DFT results

NbC (space group P63/mmc); RPBE; density of states within about 0.2 eV of the Fermi level: 0.470 states/eV per atom; mean Fermi velocity: 5.745 10⁵ m/s
rock salt HfN(001) slab (space group Fm-3m, #225), 9.0 Å film; GGA-PBEsol; density of states within about 0.2 eV of the Fermi level: 0.448 states/eV per atom
body-centered cubic Mo(311) slab, 3.8 Å film; GGA-PBEsol; density of states within about 0.2 eV of the Fermi level: 1.025 states/eV per atom
NbTiSi4 (space group F222, #22); GGA-PBE; density of states within about 0.2 eV of the Fermi level: 0.263 states/eV per atom